r2SCAN gives ThMn2Ge2 [I4/mmm] a heat of formation of -0.60 eV per atom. r2SCAN gives Os4PtBe3 [P4/mmm] a heat of formation of -0.28 eV per atom. r2SCAN gives K2B2TeO6 [R-3m] a heat of formation of -1.98 eV per atom. rev-vdW-DF2 predicts that orthorhombic PtI2Br2 [Cmmm] has a heat of formation of -0.20 eV per atom. r2SCAN+rVV10 gives hexagonal ThTe (thorium monotelluride) [P63/mmc] a heat of formation of -1.18 eV per atom. r2SCAN+rVV10 predicts that tetragonal Na2TlAlTe4 [I-42m] has a heat of formation of -0.66 eV per atom. PBEsol gives TiTaH3 [Pmm2] a heat of formation of -0.38 eV per atom. r2SCAN+D3 gives orthorhombic BeC2H6 [Ibam] a heat of formation of -0.15 eV per atom.